Simulation summary

## Sn₃Ge₇Si₂ [P3m1], neutral Ge-on-Sn antisite defect (next to 1 Ge and 3 Sn), pure-element reservoirs, 36-atom supercell
vdW-DF-cx results
remark: doubtful: it includes the strain energy of another functional's geometry
E_form: -0.4 eV

## Sr4TaTi3O12 [Im-3m], neutral Sr vacancy, 40-atom cell, from the pure elements
r²SCAN results
E_form: 3.9 eV

## AlGaCuTa [Pmmm], neutral Ta vacancy, pure-element reservoirs, 32-atom supercell
HSE06 results
remark: doubtful: it includes the strain energy of another functional's geometry
E_form: 1.1 eV

## TiCdInCl₆ [P312], neutral Cl vacancy, pure-element reservoirs, 27-atom supercell
PET-OMat-S (machine-learned potential) results
E_form: 2.8 eV

## CdHg₂Ti [P4/mmm], neutral Hg vacancy, pure-element reservoirs, 32-atom supercell
GGA-PBEsol results
E_form: 1.4 eV

## GaY₄N₃ [P6₃/mmc], neutral Ga-on-Y antisite defect (6-fold site), pure-element reservoirs, 48-atom supercell
r²SCAN results
E_form: 5.0 eV

## Sn₃GeS₂Se₆ [P3m1], neutral S-on-Se antisite defect (site 2 of 6), pure-element reservoirs, 36-atom supercell
PET-OMAD-S+D3(BJ) (machine-learned potential) results
remark: doubtful: it relaxed to a cell whose proportions differ from the given one's by over 8%
E_form: -0.4 eV

## Heusler SnNi₂Nb, neutral Sn-on-Nb antisite defect, pure-element reservoirs, 32-atom supercell
OFR2 results
remark: doubtful: it includes the strain energy of another functional's geometry
E_form: 1.1 eV